First-principles data

CaZn2O3 (Immm) by rigid-ion Morse (force field) (remark: without LO-TO splitting) => highest zone-center phonon frequency 698 cm⁻¹
Nb3B4 (Immm) by r2SCAN meta-GGA => formation energy -0.84 eV per atom
Mg2In2O5 (P63/mmc) by TASK => mean electron effective mass 0.34 electron masses
WTeO6 (R-3) by DFT (PBEsol) => volume 12.3 Å³ per atom
CsCaBi (P4/nmm), at 3 GPa by HSE06 hybrid DFT => volume 40.1 Å³ per atom
CrMoS4Cl (P4/nmm) by r²SCAN+rVV10 => net magnetic moment 0.00 μB per atom
B2AsP (P-4m2) by GFN1-xTB (tight binding) => transverse speed of sound in a polycrystal 5.581 km/s, elastic Debye temperature 788.3 K
ordered BaSn0.25Ge0.75O3 (P1) by vdW-DF2 => computed smallest direct gap 3.073 eV
α-alane (aluminium hydride), at p = 20 GPa by r2SCAN meta-GGA => hole mass (harmonic mean over directions) 0.743 m_e
ZrTi2Pt2NiGe3 (P1), P1 ordered phase, 56% dissimilar pairs by DFT (PBEsol) => longitudinal speed of sound in a polycrystal 5.241 km/s, transverse speed of sound in a polycrystal 2.755 km/s, elastic Debye temperature 356.2 K
ScIrPdB2 (I-4m2), on the lattice of ScIrCoB2 by r²SCAN+SOC => density of states within about 0.2 eV of the Fermi level 0.289 states/eV per atom
rammelsbergite (nickel diarsenide), under biaxial strain of +1.5% in the (001) plane by r2SCAN meta-GGA => lattice constant a 4.826 Å, lattice constant b 5.857 Å, lattice constant c 3.501 Å, density 7.000 g/cm³, mean distance to the nearest neighbour 2.373 Å, shortest distance from Ni to its first shell of neighbours 2.373 Å [lab value: NiAs2 (oP6, Pnnm): a = 4.79 Å (on the paper's own axes); unstrained NiAs2 (rammelsbergite, Pnnm): density 7.091 g/cm³ (calculated from cell, X-ray)]